Calculated properties

crystal  space group  functional  result
AlCr2  P-3m1, no. 164  r2SCAN meta-GGA  bulk modulus 109 GPa
Sr2MgAu4In3  P-4m2  r2SCAN meta-GGA  states at the Fermi level 0.54 per eV per atom
C13H19N3O2  P21, no. 4  r²SCAN+rVV10  distance to the next valence band 0.00 eV
Al5TaTi4  P4/mmm, no. 123  r2SCAN meta-GGA  plasma frequency 4.64 eV; rms Fermi velocity 4.41 ×10⁵ m/s; resistivity times mean free path 10.7 ×10⁻¹⁶ Ω m²; lowest plasma frequency 3.99 eV; highest plasma frequency 4.93 eV; resistivity times mean free path along best axis 9.19 ×10⁻¹⁶ Ω m²
SnRhNb14  Cmmm, no. 65  r2SCAN meta-GGA  electrons per atom (filled shells, Nb 4d) 4.2; band centre from the Fermi level (filled shells, Nb 4d) -1.80 eV; electrons per atom (filled shells, Rh 4d) 8.2; band centre from the Fermi level (filled shells, Rh 4d) -3.03 eV; electrons per atom (filled shells, Sn 5s) 1.2; band centre from the Fermi level (filled shells, Sn 5s) -8.53 eV
Zn3IrZr4  Pmmm, no. 47  r2SCAN meta-GGA  colour CIELAB (L*) 80; colour CIELAB (a*) 1; colour CIELAB (b*) 4; colour CIELAB (C*) 5
NiCoMn6  P4/mmm, no. 123  r2SCAN meta-GGA  interband ε2 (3 eV) 19; interband ε2 (5 eV) 7.3
CrWZr  Imma, no. 74  r2SCAN meta-GGA  formation energy 0.03 eV/atom
Sr2BaAs  R3m, no. 160  r²SCAN+rVV10  volume 48.7 Å³/atom
Ca3Pt3Al8  C2/m  r2SCAN meta-GGA  states at the Fermi level 0.28 per eV per atom
C15H14N2OS  P-1  r²SCAN+rVV10  energy above hull 190 meV/atom; cohesive energy 5.04 eV/atom; density 1.39 g/cm³
AlNi3Ge  P-1, no. 2  r2SCAN meta-GGA  states at the Fermi level per eV per atom of its element (Ni 3d) 0.35; states at the Fermi level per eV per atom of its element (Al 3p) 0.15; states at the Fermi level per eV per atom of its element (Ge 4s) 0.043; states at the Fermi level per eV per atom of its element (Ge 4p) 0.20